transition state in the aqueous cleavage of the Zr-O bond of ZrF3-OSi(OH)3 (a cluster model of a silicate of Zr) by acid hydrolysis with H3O⁺, 3 further explicit waters, etchant at 1 mol/L, hydrolysis; at this point: Zr-O breaks
functional: B3LYP-D4/C-PCM
d(Zr–O) for the bond to the leaving group: 2.692 Å
abs(ν_imag): 64 1/cm